First-principles data

We ran rev-vdW-DF2 on Co(C5H5)2(s) (hypothetical molecular crystal isostructural with its iron counterpart, space group P21/c, 2 formula units per primitive cell) (remark: this method missed its lab check on differences between like compounds) and found that its ΔE_ZPE (gas minus crystal) is -3.7 kJ mol⁻¹.

We ran rev-vdW-DF2 on Cr(CO)6(s) (molecular solid, orthorhombic Pnma, 4 formula units per unit cell) (remark: this method missed its lab check on differences between like compounds) and found that its ΔE_ZPE (gas minus crystal) is -3.4 kJ mol⁻¹.

We ran rev-vdW-DF2 on solid Si2H6O (SMILES [SiH3]O[SiH3]) (molecular crystal, space group P212121, 4 formula units per primitive cell) (remark: this method missed its lab check on differences between like compounds) and found that its ΔE_ZPE (gas minus crystal) is -5.0 kJ mol⁻¹.

When Al(acac)3(s) (molecular crystal, space group P21/c, Z = 4 in the primitive cell) is calculated with rev-vdW-DF2 (remark: this method missed its lab check on differences between like compounds), the ΔE_ZPE (gas minus crystal) is -6.6 kJ mol⁻¹.

When solid W(C2HF2N)(CO)5 (C2HF2N has SMILES [C-]#[N+]C(F)F) (hypothetical molecular crystal isostructural with its chromium counterpart, space group P-1, 2 formula units per primitive cell) is calculated with rev-vdW-DF2 (remark: this method missed its lab check on differences between like compounds), the ΔE_ZPE (gas minus crystal) is -4.5 kJ mol⁻¹.

When solid B3N3H6 (SMILES B1NBNBN1) (crystalline molecular solid of P43212 symmetry, 4 formula units per primitive unit cell) is calculated with rev-vdW-DF2 (remark: this method missed its lab check on differences between like compounds), the ΔE_ZPE (gas minus crystal) is -2.9 kJ mol⁻¹.

We ran rev-vdW-DF2 on SiCl4(s) (hypothetical molecular crystal isostructural with its germanium counterpart, space group P21/c, 4 formula units per primitive cell) (remark: this method missed its lab check on differences between like compounds) and found that its ΔE_ZPE (gas minus crystal) is -1.7 kJ mol⁻¹.

We ran rev-vdW-DF2 on solid In(C7H13N2)(Me)2 (C7H13N2 has SMILES CN=C(C)C=C(C)[N-]C) (molecular crystal, space group P21212, hypothetical packing copied from the Al analogue) (remark: this method missed its lab check on differences between like compounds; the real compound may be bridged, and far less volatile) and found that its ΔE_ZPE (gas minus crystal) is -4.6 kJ mol⁻¹.

We ran rev-vdW-DF2 on solid Co(C8H12)(C9H7) (C8H12 has SMILES CC1=C(C)C(C)=C1C, C9H7 has SMILES c1cc[c-]2cccc2c1) (crystalline molecular solid of P21 symmetry, 2 formula units per primitive unit cell) (remark: this method missed its lab check on differences between like compounds) and found that its ΔE_ZPE (gas minus crystal) is -4.1 kJ mol⁻¹.

When solid Al(C4H10O)Cl3 (SMILES of C4H10O: CCOCC) (molecular crystal, space group P21/c, Z = 4 in the primitive cell) is calculated with rev-vdW-DF2 (remark: this method missed its lab check on differences between like compounds), the ΔE_ZPE (gas minus crystal) is -1.6 kJ mol⁻¹.

When solid Al(C17H32N3)(Me)2 (C17H32N3 has SMILES CCN(CC)C(=NC1CCCCC1)[N-]C1CCCCC1) (molecular crystal, space group C2/c, 2 formula units per primitive cell) is calculated with rev-vdW-DF2 (remark: this method missed its lab check on differences between like compounds), the ΔE_ZPE (gas minus crystal) is -2.4 kJ mol⁻¹.

When solid Cu(C9H15N2)2 (C9H15N2 has SMILES CCN=C(C)C=C1CCC[N-]1) (molecular crystal, space group C2/c, Z = 2 in the primitive cell) is calculated with rev-vdW-DF2 (remark: this method missed its lab check on differences between like compounds), the ΔE_ZPE (gas minus crystal) is -3.2 kJ mol⁻¹.

We ran rev-vdW-DF2 on the sublimation 1/2 Ti2(C6H18N4Si)2(NMe2)4(s) → TiC10H30N6Si(g) (C6H18N4Si has SMILES CN(C)[Si]([N-2])(N(C)C)N(C)C) (molecular crystal, space group P-1, Z = 1 in the primitive cell) (remark: this method missed its lab check on differences between like compounds) and found that its ΔE_ZPE (gas minus crystal) is -5.7 kJ mol⁻¹.

When the formation of gas-phase Sn2F4 from crystalline Sn2F4 (molecules joined by long bonds, space group C2/c, 4 formula units per primitive cell) is calculated with rev-vdW-DF2 (remark: this method missed its lab check on differences between like compounds), the ΔE_ZPE (gas minus crystal) is 0.3 kJ mol⁻¹.

We ran rev-vdW-DF2 on solid Ga(C2H6Se)Cl3 (C2H6Se has SMILES C[Se]C) (molecular crystal, space group Pbcm, 4 formula units per primitive cell) (remark: this method missed its lab check on differences between like compounds) and found that its ΔE_ZPE (gas minus crystal) is -3.7 kJ mol⁻¹.

We ran rev-vdW-DF2 on solid Ti(C15H28N3)(NMe2)3 (C15H28N3 has SMILES CN(C)C(=NC1CCCCC1)[N-]C1CCCCC1) (molecular crystal, space group P21/c, Z = 4 in the primitive cell) (remark: this method missed its lab check on differences between like compounds) and found that its ΔE_ZPE (gas minus crystal) is -3.8 kJ mol⁻¹.

When solid Ga(Me)3 (molecular crystal, space group C2/c, Z = 8 in the primitive cell) is calculated with rev-vdW-DF2 (remark: this method missed its lab check on differences between like compounds), the ΔE_ZPE (gas minus crystal) is -5.2 kJ mol⁻¹.

When solid W(C5H12N2S)(CO)5 (C5H12N2S has SMILES CN(C)C(=S)N(C)C) (molecular crystal, space group P21/c, Z = 4 in the primitive cell) is calculated with rev-vdW-DF2 (remark: this method missed its lab check on differences between like compounds), the ΔE_ZPE (gas minus crystal) is -5.3 kJ mol⁻¹.

When the sublimation Al2(dmae)2(Me)4(s) → Al2(dmae)2(Me)4(g) (molecular crystal, space group Pccn, 4 formula units per primitive cell, hypothetical packing copied from the In analogue) is calculated with rev-vdW-DF2 (remark: this method missed its lab check on differences between like compounds), the ΔE_ZPE (gas minus crystal) is -3.9 kJ mol⁻¹.

When the sublimation Al2(dmae)2Cl4(s) → Al2(dmae)2Cl4(g) (hypothetical molecular crystal isostructural with its gallium counterpart, space group P21/c, 2 formula units per primitive cell) is calculated with rev-vdW-DF2 (remark: this method missed its lab check on differences between like compounds), the ΔE_ZPE (gas minus crystal) is -2.1 kJ mol⁻¹.

When solid B3N3H12 (SMILES [BH2-]1[NH2+][BH2-][NH2+][BH2-][NH2+]1) (molecular crystal, space group Pbcm, 4 formula units per primitive cell) is calculated with rev-vdW-DF2 (remark: this method missed its lab check on differences between like compounds), the ΔE_ZPE (gas minus crystal) is -4.5 kJ mol⁻¹.

We ran rev-vdW-DF2 on the formation of gas-phase W2Br8S2 from crystalline W2Br8S2 (molecular crystal, space group P21/c, Z = 2 in the primitive cell) (remark: this method missed its lab check on differences between like compounds) and found that its ΔE_ZPE (gas minus crystal) is -2.0 kJ mol⁻¹.

When the formation of gas-phase Ta2I10 from crystalline Ta2I10 (molecular crystal, P-1, Z = 1 per primitive cell, hypothetical packing taken from the Nb analogue) is calculated with rev-vdW-DF2 (remark: this method missed its lab check on differences between like compounds), the ΔE_ZPE (gas minus crystal) is -1.6 kJ mol⁻¹.